First-principles data

rev-vdW-DF2 run on BBB adsorbed on Ru(10-15) finished: net QTAIM charge on the adsorbate = -0.50 e, ΔWF on adsorption, 1.35 nm² per adsorbate = 0.13 eV, maximum harmonic vibrational wavenumber of the adsorbate = 857 cm⁻¹
PBE0-D3(BJ)/SMD//B3LYP-D4 run on reaction of H3O⁺(aq) with the low-k SiOCH model cluster SiF3-CH3 that hydrolyzes the Si–C bond, 3 added explicit waters, c(etchant) = 1 mol/L, along the associative path (remark: this method missed its lab check; probably too high, as the hydronium must stay beside the bond) finished: Gibbs energy change ΔG for forming the prereaction complex from the separated reactants at 25 °C = 35.5 kJ/mol, first transition-state free energy with respect to infinitely separated reactants (silicon–oxygen bond formation and hydrogen transfer, 25 °C) = 104.3 kJ/mol, Gibbs free energy of the first intermediate (adduct) relative to the separated reactants at 25 °C = 81.2 kJ/mol, G(TS2) − G(separated reactants) for the Si–O bond-forming and H-transfer step at 25 °C = 135.3 kJ/mol, second-intermediate free energy referenced to the free reactants (adduct, 25 °C) = 109.1 kJ/mol, Gibbs free energy of the third intermediate (adduct) relative to the separated reactants at 25 °C = 66.9 kJ/mol
r2SCAN run on InGaZnO4 in a low-density amorphous state at 5.24 g/cm³, O atom (bonded to 2 In and 1 Zn; 3.51 Å from the defect) at an O vacancy holding one H (charge +1; as H on metal; the missing O was bonded to 1 In, 1 Ga and 1 Zn; nearest metals Ga at 1.5 Å, Zn at 2.4 Å, In at 3.3 Å, Zn at 3.4 Å and Zn at 3.4 Å) (remark: not checked against measurements; a learned potential made the glass; without the cell's charged background, about 0.2 eV higher per unit of positive charge; with the core hole its sign may differ) finished: O 1s BE shift (initial state only) vs. mean O BE of the defect-free film = -0.83 eV, initial-state oxygen 1s core-electron binding energy minus that of the same atom without the defect = 0.02 eV
PBEsol run on bare monoclinic HfO2 (-111) slab, band of the rock of CH3 bonded to N (the highest in wavenumber of 3 such; one mode per cell) at the reacting site after the step SiMe3(NMe2) → SiMe3* + NMe2*, slab model with a cell area of 1.3 nm² (remark: not checked against measurements; the product may have lower forms) finished: infrared intensity per cell for polarization perpendicular to the surface = 5.0 km/mol
HSE06 on r2SCAN geometries run on non-crystalline In–Ga–Zn oxide with [In]:[Ga]:[Zn] = 5:1:6, O atom (bonded to 1 In and 3 Zn; 2.53 Å from the defect) (the higher in coupling of 2 such) at interstitial H (charge -1; as H on metal; nearest metals In at 1.9 Å, Zn at 1.9 Å, Zn at 2.4 Å, In at 2.5 Å and Ga at 3.2 Å) (remark: such values missed their lab check; a learned potential made the glass; usually not the lowest form at this charge) finished: ¹⁷O quadrupolar coupling constant C_Q = 1.24 MHz
r2SCAN run on Pd2Al3 in P-3m1, no. 164, nitrogen at an interstitial site (remark: a host atom left its site as it relaxed) finished: relaxation volume V_rel calculated with a supercell of 180 lattice sites = 2.1 Å³, shortest defect–Al distance = 1.86 Å, Bader net charge of the nitrogen atom forming the defect = -2.49 e
PBEsol ΔSCF on HSE06 geometries run on SiO2 on 4H-SiC(1-100), mean line of the regular Si atoms inside the 4H-SiC in a stack (remark: one small model of the interface) finished: Si 2p binding energy relative to the 4H-SiC valence band maximum, calibrated to one measured line = 99.80 eV
PBEsol + Landauer transport run on interstitial C solute at the asymmetric θ-CuAl2 grain boundary with boundary planes (-5 -3 4) and (-3 2 1) and misorientation angle 31°, ML-potential energy ranking 3 of 95 (1 = lowest energy), solute loading 0.91 atoms per nm² (remark: the same calculation in r2SCAN missed its lab check on pure metals' clean boundaries) finished: RA_doped − RA_clean = 0.081 fΩ m², areal resistance = 1.01 fΩ m², 1 − T̄ for electrons incident from the (-5 -3 4) grain (T̄ = mean transmission probability) = 50.6 %, 1 − T̄ for electrons incident from the (-3 2 1) grain (T̄ = mean transmission probability) = 49.0 %, Landauer conductance per unit area = 0.4917 ×10¹⁵ S/m²
DD-PBE0 run on fluorine incorporated in place of oxygen in an amorphous oxide of In, Ga and Zn in the atomic ratio 1:1:4, O site with initial bond lengths O–Zn 1.91, 1.95, 1.96 Å and O–In 2.18 Å, Fermi level at the CBM, chemical potentials from ½F2 and ½O2 (remark: a learned potential made the glass; not checked against measurements; one site in one model; includes a lasting rearrangement of the glass) finished: formation energy in charge state -1 = 0.73 eV
r2SCAN+rVV10 run on β-Si3N4(0001) with 6.0 NH2 and 6.0 NH per nm², gain peak (mostly the symmetric N-H stretch of weakly hydrogen-bonded NH2 bonded to Si; the higher in wavenumber of 2 such) in the infrared difference spectrum (after less before, reacting groups only, field normal to the surface, 20 cm-1 line width) of the step N-H* + MoCl5 → N-MoCl4* + HCl, 1.5 nm² cell (remark: such values missed their lab check in r2SCAN+rVV10; the product may have lower forms) finished: harmonic wavenumber = 3506 cm⁻¹
harmonic transition-state theory on RPBE//rev-vdW-DF2 run on reaction Rh(EtCp)(cod)* → Rh(cyclo[CCH2CH2CHCHCH2CH2CH])(EtCp)* + H* on Rh(211), cod: 1,5-cyclooctadiene (remark: the reactant is unbound in this method, so this means little) finished: log10(k_1/s⁻¹), forward step, T = 200 °C = 7.4, log10(k_1/s⁻¹), forward step, T = 300 °C = 8.4, log10(k_1/s⁻¹), forward step, T = 400 °C = 9.1
ωB97M-V//ωB97X-D3(BJ) run on the gas-phase dissociation AlMe2Ph⁻ → AlMe2⁻ + Ph (remark: not checked against measurements) finished: dissociation energy D_0 = 3.22 eV